DFT results

With RPBE//rev-vdW-DF2, we obtain for the dissociation of adsorbed CCHCHCHCHC into adsorbed CCHCHCHCC and H on N-precovered Ir(111) (3.9 N atoms per nm²) (1.03 nm² cell) an E_a,rev (from separately adsorbed products) of 1.18 eV and a ΔE_a,app (covered − clean), with gas-phase reference states of 1.05 eV.
With rev-vdW-DF2, we obtain for the elementary step HCOOH* ⟶ COOH* + H* on a Ru(10-15) surface precovered with trimethylenemethane, C(CH2)3, at 2.2 nm⁻² (1.35 nm² cell, tmm: trimethylenemethane) (remark: this method missed its lab check on clean surfaces' barriers; the layer rearranges into a lower form than its reference; the layer has a lower arrangement that the search missed; the barrier may be too high, as the path starts above the reactants' lowest state; counts from the reactant's rearranged layer; the top may be too high, as its layer is in a higher form than the reactant's; the search may have missed a lower arrangement of the layer) an E_a,rev (from separately adsorbed products) of 1.06 eV.
With rev-vdW-DF2, we obtain for the formation of 2 SiH3* from Si2H6* on Mo(321) at a precoverage of 3.6 N(CH3)2 nm⁻² (1.11 nm² cell) (remark: this method missed its lab check on clean surfaces' barriers; an adsorbed state may be short-lived; the layer rearranges into a higher form than its reference, and a lower one may exist; getting through the layer probably has a higher barrier; only an estimate, as no saddle converged; the top lies below the separated reactants or products) an E_a,rev (from separately adsorbed products) of 3.08 eV.
Calculations on the reaction SiH2I2* → SiH2I* + I* on Si-terminated NbSi2(10-12) precovered with 6.5 Br per nm² (1.53 nm² cell) with RPBE//rev-vdW-DF2 (remark: the surface itself rearranges; the layer rearranges into a higher form than its reference, and a lower one may exist; the barrier may be too low, as DFT didn't follow the whole path) yield an E_a,rev (from separately adsorbed products) of 1.32 eV and an apparent activation barrier, referenced to the gas-phase reactant of 2.82 eV.
With optB88-vdW//rev-vdW-DF2, we obtain for the reaction SiH3CH3* → CH3* + SiH3* on Si-terminated IrSi(011) (axes b < a < c) precovered with 8.9 CH3 per nm² (1.57 nm² cell) (remark: the same calculation in rev-vdW-DF2 missed its lab check on clean surfaces' barriers; the layer has a lower arrangement that the search missed; the barrier may be too high, as the path starts above the reactants' lowest state; counts from the reactant's rearranged layer; the top may be too high, as its layer is in a higher form than the reactant's; the barrier may be too low, as DFT didn't follow the whole path) an E_a,rev (from separately adsorbed products) of 2.47 eV and an apparent activation barrier, referenced to the gas-phase reactant of 2.66 eV.
Calculations on the reaction SiH3Cl* → SiH2Cl* + H* on Ru/Si-terminated CsCl-type RuSi(110) precovered with 3.1 PF3 per nm² (0.97 nm² cell) with r2SCAN+rVV10//rev-vdW-DF2 (remark: the same calculation in rev-vdW-DF2 missed its lab check on clean surfaces' barriers) yield an E_a,rev (from separately adsorbed products) of 0.47 eV, an apparent activation barrier, referenced to the gas-phase reactant of -1.22 eV and a ΔE_a,app (covered − clean), with gas-phase reference states of 0.25 eV.
Calculations on the surface step NiCl2* → NiCl* + Cl* on the Ni termination of δ-Ni2Si(100) (cell axes b < a < c) covered beforehand with 7.6 CH3 per nm² (1.05 nm² cell) with rev-vdW-DF2 (remark: this method missed its lab check on clean surfaces' barriers; the surface itself rearranges; the layer rearranges into a higher form than its reference, and a lower one may exist; the saddle has no imaginary mode on a rigid slab; the search may have missed a lower arrangement of the layer) yield an E_a,rev (from separately adsorbed products) of 0.76 eV.